DFT results

1. rutile titania, gallium replacing titanium, charge 0, spin 1/2, about C1 symmetry, nucleus: O with 3 Ti at 1.93 to 2.02 Å, 2.75 Å from the atom with the most spin, mean of 2 alike: DD-PBE0 on HSE06 geometries Fermi contact hyperfine coupling a$_{iso}$ of ¹⁷O -5.36 MHz, axial component of the ¹⁷O hyperfine tensor, (A∥ − A$_{iso}$)/2 -5.87 MHz, ¹⁷O quadrupolar coupling constant C$_{Q}$ 1.53 MHz, Voronoi atomic spin population ρ 0.034 electrons
2. low-density a-InGaZnO$_{4}$ (ρ = 5.24 g/cm³), H atom (of a hydroxyl; nearest O at 0.967 and 2.72 Å; its O has In at 2.14 Å (which has 6 O), In at 2.17 Å (5 O)) at interstitial H (charge +1; as a hydroxyl; nearest metals In at 2.6 Å, In at 2.7 Å, Ga at 3.0 Å, Ga at 3.1 Å and Zn at 3.1 Å): HSE06 on r2SCAN geometries (remark: such values missed their lab check, which had only other elements; a learned potential made the glass) ²H quadrupole coupling constant C_Q 0.305 MHz, quadrupolar asymmetry parameter η$_{Q}$ 0.01
3. amorphous oxide with a metal composition of In:Ga:Zn = 1:3:2, O atom (bonded to 2 Ga and 2 Zn; 2.77 Å from the defect) at an O vacancy holding one H (charge -1; as H on metal; the missing O was bonded to 1 In and 2 Ga; nearest metals Ga at 1.8 Å, Ga at 2.0 Å, Ga at 2.8 Å, In at 3.0 Å and Zn at 3.3 Å): r²SCAN (remark: not checked against measurements; a learned potential made the glass; metals trap two of the electrons, and in HSE06 such forms are almost never as stable as charge +1; includes a lasting rearrangement of the glass; without the cell's charged background, about 0.2 eV higher per unit of positive charge; with the core hole its sign may differ) initial-state O 1s core-level shift (CLS) from the mean O binding energy in the defect-free film 0.21 eV, change in the atom's initial-state O 1s binding energy on introducing the defect -0.37 eV
4. bixbyite indium(III) oxide (Ia$\bar{3}$, No. 206), complex formed by a vacancy on the indium sublattice and a vacancy on the oxygen sublattice, S = 1/2 center of charge 0 and roughly C1 symmetry, on the In site coordinated by 6 O at 2.19 Å on average: PBEsol on HSE06 geometries (remark: this charge is never the stable one) total spin population on the In atoms -0.02 electrons, total spin population on the O atoms 1.02 electrons
5. surface-hydroxylated m-ZrO$_{2}$($\bar{1}$11) (4.5 OH_br/nm²), Cl atom (bonded to Hf; one of 2 alike) of intact adsorbed HfCl4, coverage = 0.75/nm2: r2SCAN on r2SCAN+rVV10 geometries (remark: a bond of the surface opens) Q$_{Bader}$ of Cl (ground state) -0.65 e, net Bader charge of the core-ionized chlorine atom, core-hole charge included 0.09 e, adsorbate Bader electron gain in the core-hole state (overstates charge transfer) 0.20, range of initial-state Cl 2p3/2 core-level shifts among like atoms (max − min) 0.29 eV
6. otherwise Cl-terminated Ge(001)-(2×1), reaction SiH2Cl2(g) → SiH2Cl* + Cl* (dissociative adsorption) at the two atoms of one dimer (bare Ge and bare Ge), 2.56 nm² surface cell: HSE06-D3(BJ)//r2SCAN+rVV10 (remark: r2SCAN+rVV10 missed its lab check on barriers) forward reaction barrier from the adsorbed state 0.64 eV, E$_{TS}$ − E(separated reactants) -0.20 eV, reverse barrier 1.38 eV, effective energy barrier (largest climb from any state to any later state on the path) 0.64 eV
7. gas-phase reaction SiF3(OiPr) → SiHF3 + Me2CO: transition-state theory on ωB97M(2)//PBE0-D3(BJ) (remark: not checked against measurements) log10[k∞(200 °C)/s⁻¹] -19.6, log10[k∞(300 °C)/s⁻¹] -13.9, log10[k∞(400 °C)/s⁻¹] -9.9
8. isolated neutral S–Ti atom pair, lowest-lying state found, unrestricted orbitals: scalar-relativistic ωB97M-V (remark: unlike r2SCAN's) excess of α over β electrons at an interatomic distance of 1 Å 2, excess of α over β electrons at an interatomic distance of 1.2 Å 2, excess of α over β electrons at an interatomic distance of 1.3 Å 0.00, excess of α over β electrons at an interatomic distance of 1.4 Å 0.00, excess of α over β electrons at an interatomic distance of 1.5 Å 0.00, excess of α over β electrons at an interatomic distance of 1.6 Å 0.00